Calculations on the solution equilibrium [Ir(H₂O)₆]^3+ + C₂H₈N₂ <=> [Ir(C₂H₈N₂)(H₂O)₄]^3+ + 2 H₂O with water as the solvent (ligand, in any protonation state: ethylenediamine) with r2SCAN-D4/SMD//B3LYP-D4 with no outer waters (remark: the same calculation in ωB97M-V/SMD missed its lab check; the method's mean absolute error on like measurements is 10.1 log units) yield a log10 of the association constant at 25 °C of 35.6. With HSE06, we obtain for O-deficient site (V_O) with added F close to the a-Al₂O₃/a-SiO₂ interface (within non-crystalline Al₂O₃, 2.1 Å from interface no. 1) (remark: one site in one model; a metastable level; the glass itself may hold the carrier; this method missed its lab check) a +1/0 CTL referenced to the VBM of amorphous Al₂O₃ of 5.03 eV. With r2SCAN ΔSCF on r2SCAN+rVV10 geometries, we obtain for a surface Al atom (bonded to 3 O, and to C of the adsorbate; 0.4 Å above the adsorbate-free surface's top heavy atom) beside intact adsorbed CH2 on pristine (0001) facet of α-phase Al₂O₃ (coverage = 0.73/nm2) (remark: its calibration, in a metal, may not carry over) an Al 2p3/2 binding energy (referenced to the vacuum level of the adsorbate-free surface, calibrated to one measured line) of 78.36 eV. Calculations on the etch step (*Si)3Si(OH) + H2O(g) + H2O(g) → (*Si)2Si(OH)2 + *SiH + H2O(g) (H2O breaking the Si-Si back bond, with a second H2O as the proton's relay) on (111)-oriented Si with 100% of its top-layer atoms carrying one OH apiece (lateral cell size: 1.15 nm²) with r2SCAN+rVV10 (remark: not checked against measurements; a better way to the gas may need less) yield a desorption energy E_des of the volatile product of 0.81 eV. With r2SCAN, we obtain for an O atom (bonded to 4 In; 3.87 Å from the defect) at interstitial H (charge +1; as a hydroxyl; nearest metals Ga at 2.5 Å, Ga at 2.6 Å, Ga at 2.6 Å, Zn at 2.7 Å and In at 2.8 Å) in amorphous multicomponent oxide with In, Ga and Zn cations in a mole ratio of 2:3:1 (remark: such values missed their lab check; a learned potential made the glass) a ¹⁷O quadrupole coupling C_Q (eQV_zz/h) of -1.68 MHz and a η (EFG) of 0.31. With r2SCAN with HSE06 band edges, we obtain for chlorine substituting for selenium in ordered ZnSe₀.₂₅S₀.₇₅ in P-43m (atomically ordered alloy) (remark: this method missed its lab check) a maximum stable charge state of 1 e and a lowest stable charge state q of 0.00 e. With r2SCAN, we obtain for Ga-doped Si₃Ge (P-4m2, 1.56% of Ge sites substituted, 1.9×10²⁰ cm⁻³) (ordered alloy, periodic dopants in charge state q = 0, undoped lattice parameters from r2SCAN, w/o SOC) (remark: the same calculation in HSE06 missed its lab check) a calculated ΔEg (undoped host, same hole density, jellium background) of 0.004 eV, a Drude effective mass of the pure host with as many valence-band holes on a homogeneous negative background of 0.315 mₑ and an unscreened plasmon energy of the undoped host at matched hole density in a homogeneous neutralizing background of 0.908 eV. With r2SCAN, we obtain for tetragonal MoSi₂(110) ∥ α-quartz SiO₂(0001) (O-terminated) coincidence interface with Cu on an Mo site (solute replacing the most compressed Mo atom, one per 1.59 nm², 9:7 surface-cell coincidence, 19° rotation, strain on SiO₂ 4.4% and 4%) (remark: not checked against measurements; an idealized interface, with no sites tried inside the SiO2; the partner has distorted) a ΔE_seg from a substitutional site in bulk MoSi₂ (negative = attractive) of -1.28 eV. Calculations on an ordered monolayer of the phosphonic acid C4H11O3P (R-PO(OH)2 → RPO3H* + ½ H2, R = butyl) on bare tetragonal W₂N(001), of the β-Mo₂N type (molecular coverage 3.64 nm⁻², 2 per periodic cell) with rev-vdW-DF2 (remark: not checked against measurements) yield a work function of the bare surface of 4.23 eV. Calculations on a complex of nitrogen substituting for oxygen and titanium substituting for zirconium in m-ZrO₂ (charge +2, spin 1/2, on the O site with 3 Zr at a mean 2.09 Å, about C1 symmetry, nucleus: O with 3 Zr at 2.05 to 2.14 Å, 2.83 Å from the atom with the most spin) with DD-PBE0 on HSE06 geometries yield an isotropic part of the ¹⁷O hyperfine tensor of -4.93 MHz, an axial component of the ¹⁷O hyperfine tensor, (A∥ − A_iso)/2 of -2.80 MHz, a ¹⁷O NQCC of -0.80 MHz and a site spin magnetisation (Voronoi-cell integration) of 0.015 electrons. Calculations on the splitting of adsorbed HCN into adsorbed CH and one nitrogen adatom on Si-terminated NbSi₂(10-12) with silicon predeposited at an areal density of 3.9 atoms/nm² (periodic surface cell of 1.53 square nanometres) with optB88-vdW//rev-vdW-DF2 (remark: the same calculation in rev-vdW-DF2 missed its lab check on clean surfaces' barriers; the search may have missed a lower arrangement of the layer; the clean surface was searched harder than the layer) yield a transition-state energy relative to that on the clean surface, both referenced to the gas phase of 0.71 eV. With B3LYP-D4/C-PCM, we obtain for the second intermediate in the aqueous cleavage of the Ti-N bond of TiF3-NH2 (a cluster model of the oxidised surface of a nitride of Ti) by H2O2 (keeping its O-O bond) (3 further explicit waters, etchant at 1 mol/L, a path on which the metal first binds the new group; at this point: with the bond whole and a new group other than water on the metal) a titanium–nitrogen separation along the bond to the leaving group of 2.215 angstrom. Calculations on the etch step *AsH2 + *AsH → *As + AsH3(g) (AsH3 forming from AsH2 and a neighbouring AsH; once the site has reacted with 3 HCl) on adsorbate-free In₀.₅Ga₀.₅As(110) (lateral cell size: 1.46 nm²) with rev-vdW-DF2//r2SCAN+rVV10 (remark: not checked against measurements; the alloy is an ordered stand-in; the initial surface may have a lower form; the product's form varies between like surfaces) yield a ΔE_rxn to the adsorbed (pre-desorption) products of 0.57 eV. Calculations on the reaction Si2H5* + H* → SiH2* + SiH4(g) (elimination from an adsorbed fragment; the group's SiH3 leaves with the other site's H, and its Si atom bonds to that site) at the two atoms of one dimer (Ge-Si2H5 and Ge-H) on H-terminated Si(001)-(2×1) except at the reaction site (2.36 nm² simulation cell) with RPBE//r2SCAN+rVV10 (remark: not checked against measurements; a lower path may exist) yield a forward activation energy, maximum minimum-to-transition-state rise of 2.22 eV and a back-reaction barrier (largest minimum-to-saddle climb) of 1.13 eV. Calculations on the reaction Ir(EtCp)(cod)* + O* → Ir(cyclo[CH2CH2CHCHCH2CHCHCH])(EtCp)* + OH* on Ir(100) (cod: 1,5-cyclooctadiene) with RPBE//rev-vdW-DF2 yield a barrier height from the separately adsorbed reactants of 1.32 eV. With r2SCAN+rVV10//rev-vdW-DF2, we obtain for the reaction Al(C₂H₅)₂Cl* → Al(C₂H₅)₂* + Cl* on Al-terminated D023-ZrAl₃(110) (remark: the same calculation in rev-vdW-DF2 missed its lab check; a reactant or product has no intact minimum) an Ea from the adsorbed reactant of 0.15 eV and an ETS − E(gas-phase reactant) of -1.61 eV.